Calculated properties

1. Al₂SbAs (space group P4̄m2), F interstitial, ordered phase of the alloy: G₀W₀@r2SCAN + r2SCAN+rVV10 relaxation energies (remark: not converged with the cell's size; a lower state may be missing; spin-orbit coupling matters here, and is left out; not checked against measurements) (1-/0) thermodynamic transition level above the valence band edge 0.33 eV
2. α-cristobalite SiO₂(101) with a single-silanol density of 4.9 nm⁻², gain peak (mostly the O-H stretch of hydrogen-bonded OH bonded to Si) in the infrared difference spectrum (after less before, reacting groups only, field normal to the surface, 20 cm-1 line width) of the step O-HfI3* + H2S → O-HfI2(SH)* + HI (earlier: HfI4 binds at O-H and loses I as HI), supercell cross-section 1.6 nm²: r2SCAN+rVV10 (remark: such values missed their lab check in r2SCAN+rVV10; the product may have lower forms) harmonic normal-mode frequency 3424 1/cm
3. bare tetragonal SrTiO3(001), TiO2-ended, ordered monolayer of the carboxylic acid C11H5F17O2 (R-COOH → RCOO* + H*, R = 1H,1H,2H,2H-perfluorodecyl, H* on a surface anion), grafting density 2.2 molecules/nm², 2 per simulation cell: optB88-vdW on rev-vdW-DF2 geometries (remark: not checked against measurements) energy of reaction per attached molecule starting from the unfunctionalised substrate and the gas (negative if downhill) -3.25 eV
4. ruthenium metal (Ru) (space group P6₃/mmc), (0001) cleavage with Fe replacing Ru atoms at the fracture plane, iron sheet concentration 3.95/nm², equivalent to 1 in every 4 primitive planar cells, neutral supercell, split at an interlayer distance of 2.13 Å: r2SCAN (remark: this method missed its lab check) segregation energy per Fe atom from the bulk to the relaxed fracture surface (negative for an embrittler) -0.46 eV, relaxed (W_sep − W_sep,pure)/W_sep,pure -5.1 %
5. O at an interstitial site in amorphous In-Ga-Zn oxide (In:Ga:Zn = 2:3:1 at. ratio), site hosting a peroxide anion at net defect charge 0, cation–O distances 1.97 Å (Ga), 2.33 and 2.57 Å (both In) for one atom, 2.28 and 2.43 Å (both In) for the other: r2SCAN (remark: a learned potential made the glass; not checked against measurements, and a related check on crystals missed; a single hole may be bound too weakly; one site in one model) effective two-electron correlation energy (U_eff) -0.46 eV
6. thermal ALD of CuAl2 on Al/Cu-terminated θ-CuAl2(101) from Cu(hfac)(cod), then Al(CH3)3, then H2, doses: 10 Pa for 2 s then 100 Pa for 10 s then 100 Pa for 10 s, with 5 s purges, cod: 1,5-cyclooctadiene, hfac: hexafluoroacetylacetonate: a mean-field microkinetic model on RPBE//rev-vdW-DF2 (worse than guessing on published processes) (remark: this model missed its lab check; the precursor already loosens a ligand as it lands; the model has no sink for the precursor's carbon, so any that stays limits growth; saturation is unsure, as dense layers rebuild the surface; no growth of CuAl2, with solid C favoured; that may be false, as this functional puts deposition too far uphill) net Al growth per cycle at 100 °C 0.00 atoms/nm², net Cu growth per cycle at 100 °C 0.00 atoms/nm², net Al growth per cycle at 200 °C 0.00 atoms/nm², net Cu growth per cycle at 200 °C 0.00 atoms/nm²
7. Pt-for-W substitution in amorphous Ru₄₆W₂₈N₂₆, avg. over sites: r2SCAN (remark: a learned potential made the glass) net atomic charge of Pt from Bader analysis -0.30 e, V_B(Pt) 16.9 Å^3, m_Pt 0 Bohr magnetons, d_min(Pt–X), X = any neighbouring atom 2.17 Å
8. zinc blende SiGe, Hg incorporated on the Si sublattice, an ordered alloy, charge +1, spin 3/2, about Td symmetry, nucleus: Si with 4 Ge at 2.40 Å, 7.87 Å from the atom with the most spin, mean of 12 alike: DD-PBE0 on HSE06 geometries (remark: the ground state is unsure; probably depends on the cell's size; sensitive to the k-mesh) spin-up minus spin-down electron count in the atom's Voronoi cell 0.017 electrons
9. amorphous InGaZnO₄ slab bearing 6.9 OH per square nanometer of surface, band of the C-C stretch of CH3 bonded to C (mixed with the rock of CH3 bonded to C; antisymmetric N-C stretch of CH2 bonded to C and N; the higher in wavenumber of 2 such; one mode per cell) at the reacting site before the step O-H* + O-SiH2(NEt2)* → (O)2SiH2* + HNEt2 (earlier: SiH2(NEt2)2 binds at O-H and loses NEt2 as HNEt2), supercell cross-section 1.2 nm²: PBEsol (remark: not checked against measurements; one small patch, and a learned potential made the glass) out-of-plane IR intensity per cell 0.1 km/mol
10. baddeleyite-type hafnium dioxide, Ba incorporated on the Hf sublattice neighboring an O vacancy, charge -1, spin 1/2, on the O site with 3 Hf at a mean 2.08 Å, about C1 symmetry, nucleus: Hf with 6 O at 1.99 to 2.24 Å, 3.59 Å from the atom with the most spin: HSE06 (remark: hardly checked against measurements for such a metal; the orbital term is left out, and may be large; the isotropic part lacks core polarization) hafnium-177 hyperfine interaction tensor eigenvalue closest to zero 115 MHz, intermediate-magnitude principal value of the ¹⁷⁷Hf hyperfine tensor 117 MHz, largest-magnitude principal value of the ¹⁷⁷Hf hyperfine tensor 152 MHz
11. wurtzite aluminum nitride, Ca incorporated on the Al sublattice neighboring Ga incorporated on the Al sublattice, charge 0, spin 1/2, about C1 symmetry, nucleus: N with 2 Al at 1.90 to 1.93 Å, 1 Ga at 1.95 Å and 1 Ca at 2.22 Å, with the most spin: r2SCAN on HSE06 geometries (remark: in a test radical the isotropic part was over 25% off the all-electron value) isotropic ¹⁴N hfcc 44.1 MHz, axial part b of the ¹⁴N hyperfine interaction (A∥ = a_iso + 2b) 33.7 MHz
12. V_S–2H complex near the a-HfO₂/monolayer MoS₂ interface, within 1L MoS₂, 1.5 Å away from interface no. 1: HSE06+D3(BJ) (remark: one site in one model; the passivant doesn't stay bonded at the defect; a broken-symmetry spin state; its depth differs with its charge; this method missed its lab check) (+1/0) charge transition level above the VBM of monolayer MoS₂ 1.79 eV